DFT results

With DFT-HSE06, we obtain for a substitutional Si at the Ga dangling-bond site (three N neighbours) near the interface between Si₃N₄ and the polar faces of GaN (0.6 Å into the GaN from interface 1, the Ga face, (0001), of GaN against Si3N4) (remark: one site in one model; a hybrid's energy for a metal is a doubtful reference; not checked against measurements) a passivation reaction energy (negative if exothermic) exchanging atoms with Si and α-Ga (Fermi level at mid-gap of GaN) of -0.16 eV.